First-principles data

Task: estimate the AM05 result for Ti<sub>5</sub>NbC<sub>3</sub>N<sub>3</sub> (P3m1, trigonal).
Answer: atomic volume 10 Å³/atom

Task: estimate the DFT (LDA) result for SiSe2 (P-3m1).
Answer: theoretical bandgap energy 0.2 eV
When SiSe2 (phase not stated) is measured, the band gap is 2.4 eV.

Q: What does CAM-B3LYP give for In<sub>2</sub>Al<sub>2</sub>PSb<sub>3</sub> (P3m1, trigonal)?
A: The theoretical direct band gap is 2.536 eV.

Q: What does sX-LDA give for LiYPtSn (F-43m, cubic)?
A: The theoretical bandgap energy is 0.3 eV.

Task: estimate the BLYP result for Al<sub>3</sub>NPAs (Imm2, orthorhombic) (at 10 GPa).
Answer: atomic volume 17 Å³/atom

Task: estimate the PET-OMAD-S (machine-learned potential) result for Ta<sub>3</sub>MoSnP<sub>3</sub> (Amm2, orthorhombic).
Answer: wavenumber of the lowest-lying optical phonon at the Brillouin zone centre (negative if imaginary) 81.76 cm-1

Q: What does PET-OMAD-S (machine-learned potential) give for Na<sub>2</sub>CdGeTe<sub>2</sub>Se<sub>2</sub> (C2, monoclinic)?
A: The E<sub>f</sub> is -0.5 eV/atom.

Q: What does HSE06+D3 give for Ag<sub>2</sub>HfBr<sub>5</sub>Cl (Cm, monoclinic)?
A: The atomic volume is 30 Å³/atom.